Calculated properties

monoclinic TlPuO(AsO4) [No. 15]; DFT-r2SCAN; hole effective mass along [001]: 2.0 mₑ
CaLa2Bi9 [P4/mmm]; r2SCAN+rVV10; Drude plasma frequency: 5.25 eV; vF,rms: 7.84 ×10⁵ m/s; bulk resistivity × electron mean free path: 15.2 ×10⁻¹⁶ Ω m²; minimum plasma energy ħω_p: 4.49 eV; maximum plasma frequency: 5.59 eV; resistivity × MFP along the best axis: 13.8 ×10⁻¹⁶ Ω m²
orthorhombic Ca6Mg5Zn [No. 65]; DFT-r2SCAN; volume: 30.1 Å^3/atom
hexagonal Zr2V3Si [No. 194]; DFT-r2SCAN; formation energy: -0.32 eV per atom
rhombohedral RbPt2Te3 [No. 166]; DFT-HSE06; calculated direct band gap: 0.99 eV; calculated SOC-corrected band gap: 0.81 eV; calculated direct band gap with SOC: 0.81 eV
Cs3LiMg2Br8 [P-3m1]; r2SCAN+rVV10 shifted to the HSE06 gap; long-wavelength refractive index: 1.70; high-frequency relative permittivity: 2.88; refractive index at 589 nm: 1.72; birefringence in the long-wavelength limit: 0.018; Δn at 589 nm: 0.019; Abbe number Vd: 38
CaNiSb [Pnma]; DFT-r2SCAN; elastic constant C11: 121 GPa; elastic constant C12: 38.1 GPa; elastic constant C13: 49.6 GPa; elastic constant C22: 154 GPa; elastic constant C23: 60.2 GPa; elastic constant C33: 125 GPa
rhombohedral SrNiF6 [No. 166]; GW (G₀W₀@r2SCAN); calculated direct band gap: 4.95 eV; quasiparticle weight at the valence band maximum: 0.71; CBM quasiparticle weight Z: 0.72; calculated SOC-corrected band gap: 4.90 eV; calculated direct band gap with SOC: 4.95 eV
RhPdCuSb [F-43m]; DFT-r2SCAN; reflectance dip wavelength: 440 nm; dip reflectance: 34 %
VO(PO4) [P4/n]; r2SCAN+rVV10; elastic constant C16: 17.2 GPa
orthorhombic BaZn2O3 [No. 71]; DFT-r2SCAN; first-order pressure coefficient of the electronic gap: 25.1 meV/GPa; calculated volume deformation potential of the band gap aV: -3.22 eV; calculated change in the smallest direct energy gap per unit volumetric strain: -3.93 eV; incompressibility K: 128 GPa
orthorhombic MgNi3In2 [No. 65]; DFT-r2SCAN; nearest-neighbour Ni–In distance: 2.62 Å; nearest-neighbour Mg–Ni distance: 2.67 Å
cubic TiFe4Pd [No. 216]; DFT-r2SCAN; interband part of Im ε(ω) at a photon energy of 0.5 eV: 67; interband part of Im ε(ω) at a photon energy of 0.75 eV: 60; interband part of Im ε(ω) at a photon energy of 1 eV: 61; interband part of Im ε(ω) at a photon energy of 1.25 eV: 42; interband part of Im ε(ω) at a photon energy of 1.5 eV: 42; interband part of Im ε(ω) at a photon energy of 2 eV: 25
tetragonal IrPt3Zn4 [No. 123]; DFT-r2SCAN; bulk modulus B0: 203 GPa
tetragonal La4Cu [No. 87]; DFT-r2SCAN; real permittivity ε′ at 633 nm: -11; Im(ε) at 633 nm: 24
orthorhombic Hf3TaN [No. 31]; DFT-r2SCAN; formation energy: -0.75 eV per atom